HISS predicts that Sb_Si in the vicinity of the SiO2/Si3N4 heterointerface (z = 1.3 Å into a-SiO2 (z = 0 at interface 2), bonding neighbors: 1 N, 3 O) (remark: one site in one model; the same calculation in HSE06 missed its lab check) has a defect level (+1/0) above EV of a-Si3N4 of 0.74 eV and a defect level (0/-1) above EV of a-Si3N4 of 1.51 eV.